Calculated properties

Task: estimate the r2SCAN result for TaNb2Mo5 (I4/mmm) (-1% biaxial strain in the (001) plane).
Answer: N(E) within ~0.2 eV of E_F 0.513 states/eV per atom, ΔE vs. the undeformed cell 4.718 meV/atom and direction-averaged in-plane stress σ_ip (positive for tension) -4.707 GPa

Q: What does PBEsol give for SrLaPd₂P₂ (P3̄m1)?
A: The N(E) within ~0.2 eV of E_F is 0.239 states/eV per atom, the isotropic shear modulus μ (Hill approximation) is 42.68 GPa, the VRH Young's modulus is 111.3 GPa, the elastic stiffness c11 is 184.4 GPa, the elastic stiffness c12 is 99.08 GPa and the elastic stiffness c13 is 48.07 GPa.

Q: What does PBEsol give for NiCuAl₂ (Cm)?
A: The N(E) within ~0.2 eV of E_F is 0.234 states/eV per atom, the average v_F is 8.261 10⁵ m/s, the isotropic shear modulus μ (Hill approximation) is 65.65 GPa, the VRH Young's modulus is 171.5 GPa, the directionally averaged bare plasma frequency is 6.138 eV and the (ρλ)_avg over directions is 12.02 10⁻¹⁶ Ω m².

Q: What does r2SCAN give for Nb₇Mo (P4/mmm)?
A: The N(E) within ~0.2 eV of E_F is 1.285 states/eV per atom.

Task: estimate the LDA result for HfRh2Fe (P4/mmm) (remark: not the ground state; doubtful: it relaxed to a cell whose proportions differ from the given one's by over 8%).
Answer: N(E) within ~0.2 eV of E_F 1.169 states/eV per atom, average v_F 3.263 10⁵ m/s, spin polarization around the Fermi energy -26.90 % and largest single-site spin moment (m_max) 1.855 μ_B

Task: estimate the HSE06 result for IrPdIn (C2/m).
Answer: N(E) within ~0.2 eV of E_F 0.442 states/eV per atom

Task: estimate the vdW-DF-cx result for Ti₂CuAg₃ (P6̄m2).
Answer: N(E) within ~0.2 eV of E_F 0.750 states/eV per atom

Q: What does SCAN give for Y₂Ti₂GeSi (P4mm)?
A: The N(E) within ~0.2 eV of E_F is 0.958 states/eV per atom.

Q: What does HSE12s give for MoRh (P4/mmm)?
A: The N(E) within ~0.2 eV of E_F is 0.402 states/eV per atom and the average v_F is 8.997 10⁵ m/s.

Task: estimate the PBEsol result for Cu₂ZnAl (Fm3̄m) (at the lattice parameters of Ir₂ZnAl).
Answer: N(E) within ~0.2 eV of E_F 0.181 states/eV per atom, average v_F 13.88 10⁵ m/s, directionally averaged bare plasma frequency 8.294 eV and (ρλ)_avg over directions 9.826 10⁻¹⁶ Ω m²

Task: estimate the r2SCAN+SOC result for ScHf₂N₃ (P3̄m1).
Answer: N(E) within ~0.2 eV of E_F 0.247 states/eV per atom

Q: What does r2SCAN-L give for ScZrN (P-6m2)?
A: The N(E) within ~0.2 eV of E_F is 0.372 states/eV per atom.